First-principles data

δ1-MoN, +2.4% biaxial strain in the (0001) plane, other dimensions held / DFT-r2SCAN (remark: without LO-TO splitting) / maximum zone-center phonon frequency (no LO-TO splitting) 464 cm-1
cubic PbHfSrBaO6 [F-43m] / DFT-PBEsol / E_form -2.63 eV atom⁻¹
SiGeP2O [P21], +0.5% biaxial strain in the (010) plane / HSE06@PBE / computed minimum direct energy gap 2.252 eV
orthorhombic Zr2LaNaO6 [Pmm2] / HSE06@PBE / computed minimum direct energy gap 5.772 eV
rhombohedral RuBi2ScO6 [R3] / SevenNet-l3i5 (machine-learned potential) / Hill-averaged shear modulus G_H 38.83 GPa / Hill Young's modulus E_H 104.8 GPa / stiffness matrix element C11 198.5 GPa / stiffness matrix element C12 123.6 GPa / stiffness matrix element C13 90.39 GPa / stiffness matrix element C33 112.4 GPa
Cs4NiAs2Cl12 [R-3m] / DFT-PBEsol / maximum local spin moment 1.353 μ_B
trigonal GaIn2N3 [P-3m1], +0.75% biaxial strain in the (10-10) plane / GFN1-xTB (tight binding) / atomic volume 13.2 Å³/atom
trigonal ZnMgSe2 [P3m1] / PBEsol+D3 / computed band gap E_g 1.82 eV
NbMoSSe3 [P3m1], +1% biaxial strain in the (0001) plane / rev-vdW-DF2 / average DOS within approximately ±0.2 eV of the Fermi level 0.472 states/eV per atom / elastic strain energy 2.455 meV per atom / ⟨σ_∥⟩ (tension positive) 2.024 GPa
GaSbSTe2 [R3m] / DFT-PBEsol / atomic volume 25.0 Å³/atom
trigonal NbZr2N3 [P-3m1] / DFT-PBE / ρ 7.536 g/cc / average distance from each atom to its closest neighbor 2.258 angstrom / lattice constant a 3.213 angstrom / lattice parameter c 7.822 angstrom / average Zr-site bond length (6 nearest neighbors) 2.281 angstrom
MnP-type NiSi / DFT-PBEsol / average DOS within approximately ±0.4 eV of the Fermi level 0.291 states/eV per atom
Cd3S2Se [P3m1], -3% biaxial strain in the (0001) plane / DFT-PBE / computed minimum direct energy gap 0.569 eV
trigonal AsGa3N4 [P3m1], on the lattice of InGa3N4 / PET-OMat-S (machine-learned potential) (remark: without LO-TO splitting) / maximum zone-center phonon frequency (no LO-TO splitting) 623 cm-1
CuCoNi2 [F-43m] / SevenNet-l3i5 (machine-learned potential) / atomic volume 11.0 Å³/atom
trigonal Zn2SSe [P3m1], -1.5% biaxial strain in the (0001) plane / DFT-PBE / atomic volume 21.4 Å³/atom
cubic Ru4Cu3SrO12 [Im-3] / vdW-DF-C09 / average DOS within approximately ±0.4 eV of the Fermi level 0.779 states/eV per atom / maximum local spin moment 0.001 μ_B
monoclinic Zr2HfSiO8 [Pm] / DFT-r2SCAN / E_form -3.38 eV atom⁻¹
orthorhombic ZrHf3 [Pmm2], +2.4% biaxial strain in the (010) plane, other dimensions held / DFT-PBEsol / average distance from each atom to its closest neighbor 3.131 angstrom / shortest Hf nearest-neighbour distance 3.128 angstrom / largest Hf–ligand distance in the first coordination shell 3.257 angstrom
rhombohedral Nb3Cr3Si2 [R32] / DFT-r2SCAN (remark: doubtful: it includes the strain energy of another functional's geometry) / E_form -0.16 eV atom⁻¹
Ta2Nb2AsP3 [Pmm2], -1.2% uniaxial strain along [100] / DFT-r2SCAN / largest Ta–ligand distance in the first coordination shell 2.611 angstrom / ⟨ε_⊥⟩ 0.373 %
tetragonal Ti2PbSrO6 [P4/mmm] / LAK / computed minimum direct energy gap 2.531 eV
rhombohedral Co2OS [R3m] / PET-OMat-S (machine-learned potential) (remark: doubtful: it relaxed to a cell whose proportions differ from the given one's by over 8%) / Hill-averaged shear modulus G_H 45.12 GPa / Hill Young's modulus E_H 119.8 GPa / stiffness matrix element C11 161.7 GPa / stiffness matrix element C12 97.18 GPa / stiffness matrix element C13 78.68 GPa / stiffness matrix element C33 208.6 GPa
rhombohedral SnPbTe3 [R3m] / r2SCAN+rVV10 / average DOS within approximately ±0.2 eV of the Fermi level 0.401 states/eV per atom